{"compound": "YMn₆Sn₂Si₂Ge₂", "space_group": "P6/mmm", "method": "DFT-r2SCAN", "remark": "doubtful: it includes the strain energy of another functional's geometry", "energy of formation [eV/atom]": -0.22}
{"compound": "ordered CaSe₀.₅Te₀.₅", "space_group": "R3m", "system": "(112̄0)-oriented surface, 9.5 Å film", "method": "DFT-r2SCAN", "calculated smallest direct gap [eV]": 2.946}
{"compound": "PtSeTe", "space_group": "P3m1", "system": "(112̄0)-oriented surface, 3.9 Å film", "method": "DFT-PBE", "electron affinity [eV]": 4.14}
{"compound": "PtNiAl3", "space_group": "P3m1", "system": "(11-20) surface, 4.1 Å film", "method": "r2SCAN+rVV10", "remark": "doubtful: it includes the strain energy of another functional's geometry", "surface energy [J/m2]": 1.89}
{"compound": "WMoSe3Te", "space_group": "P3m1", "system": "neutral W vacancy, 24-atom cell", "method": "DFT-PBE", "largest spin moment on one atom [μB]": 0.000}
{"compound": "alpha-PbO2-type germanium dioxide", "space_group": "Pbcn", "method": "MACE-MPA-0 (machine-learned potential)", "energy of formation [eV/atom]": -1.75, "experimental value": "GeO2 (phase not stated): formation enthalpy -580 kJ/mol (298 K)"}
{"compound": "ordered Sn₀.₅Ge₀.₅Se₂", "space_group": "P2/m", "method": "PBE+D3(BJ)", "lattice constant a [Å]": 5.929, "lattice constant b [Å]": 3.720, "lattice constant c [Å]": 6.466, "density [g/cm³]": 5.906, "mean distance to the nearest neighbour [Å]": 2.619, "β of the conventional cell [°]": 90.03}
{"compound": "lithium aluminate", "space_group": "P4₁2₁2", "system": "cobalt-for-aluminum substitution (Co_Al), 1 in 8", "method": "DFT (LDA)", "remark": "doubtful: it includes the strain energy of another functional's geometry", "substitution energy [eV]": 6.76}
{"compound": "ordered Hf₀.₂₅Ti₀.₇₅Si", "space_group": "Pm", "system": "tungsten-for-hafnium substitution (W_Hf), 1 in 4", "method": "DFT-PBEsol", "density of states within about 0.4 eV of the Fermi level [states/eV per atom]": 0.407}
{"compound": "D1a MoNi₄", "method": "DFT-PBE", "density of states within about 0.2 eV of the Fermi level [states/eV per atom]": 1.066}
{"compound": "FeCoNi", "space_group": "Imm2", "system": "(010)-oriented surface, 7.0 Å film", "method": "DFT-PBE", "net moment [μB/atom]": 1.74}
{"compound": "La7Sc", "space_group": "P-6m2", "method": "DFT-r2SCAN", "density of states within about 0.4 eV of the Fermi level [states/eV per atom]": 1.686, "highest zone-centre vibration of the computed cell [cm⁻¹]": 118.0}
{"compound": "MnFeNi", "space_group": "P3m1", "system": "(112̄0)-oriented surface, 4.9 Å film", "method": "DFT-PBEsol", "remark": "doubtful", "density of states within about 0.2 eV of the Fermi level [states/eV per atom]": 1.741}
{"compound": "TiAl₂", "space_group": "Cmmm", "method": "DFT-PBEsol", "density of states within about 0.4 eV of the Fermi level [states/eV per atom]": 0.501}
{"compound": "ZrTiO4", "space_group": "Pmn21", "method": "DFT-PBEsol", "volume [Å³/atom]": 18.7}
{"compound": "ordered InSe₀.₅S₀.₅", "space_group": "R3m", "system": "2D slab, 2 layers", "method": "PBE0@PBE", "remark": "doubtful", "electron affinity [eV]": 4.30}
{"compound": "alpha-Ti", "space_group": "P63/mmc", "system": "(0001) surface, 9.3 Å film", "method": "DFT-PBE", "surface energy [J/m2]": 1.96, "experimental value": "Ti (P63/mmc): mean surface energy 1.7 J/m²"}
{"compound": "Zr2GaBi", "space_group": "Amm2", "system": "(010) surface, 3.9 Å film", "method": "DFT-PBE", "density of states within about 0.2 eV of the Fermi level [states/eV per atom]": 1.270}
{"compound": "cubic Laves phase CaAl₂", "method": "DFT-PBEsol", "density of states within about 0.4 eV of the Fermi level [states/eV per atom]": 0.523}
{"compound": "RuIrNiSi₆", "space_group": "Imm2", "system": "(100)-oriented surface, 7.8 Å film", "method": "DFT-PBEsol", "surface energy [J/m2]": 1.52}
{"compound": "ZrNiGe₂", "space_group": "Pmn2₁", "system": "(100)-oriented surface, 5.9 Å film", "method": "SevenNet-0 (machine-learned potential)", "surface energy [J/m2]": 1.17}
{"compound": "wurtzite magnesium telluride", "system": "(101̄0)-oriented surface, 12.0 Å film", "method": "DFT (LDA)", "ionization energy [eV]": 6.15}
{"compound": "V₃B₂", "space_group": "P4/mbm", "method": "DFT-r2SCAN", "density of states within about 0.4 eV of the Fermi level [states/eV per atom]": 0.368}
{"compound": "Ru₃RhCo₂Al₆", "space_group": "P2/m", "method": "DFT-PBEsol", "density of states within about 0.4 eV of the Fermi level [states/eV per atom]": 0.500}